Simulation summary

Pt4AlGe2Si [P2_1]; r2SCAN; G: 72 GPa; E-modulus: 190 GPa
BaMgTe2 [R-3m]; r2SCAN+rVV10; calculated band gap: 1.73 eV
V2Ga2C [P-3m1]; r2SCAN; ΔHf: -0.35 eV per atom
CsZnAlF6 [Imma]; HSE06; calculated lowest direct bandgap: 7.62 eV
Y5Pd3 (0001) surface [P6_3/mcm]; r2SCAN; E_surf: 0.98 J/m²
Sn(SO4)F2 [P2_1/c]; r2SCAN+rVV10; bulk modulus: 51 GPa
Tl2WO4 (thallous tungstate) [P-1], (0 1 -1) surface plane; r2SCAN+rVV10; ionization energy: 5.34 eV
Na2GaF5 [Cmcm]; DD-r2SCANH with spin-orbit coupling; excess of the smallest direct bandgap over the fundamental bandgap at the DD-r2SCANH level: 0.01 eV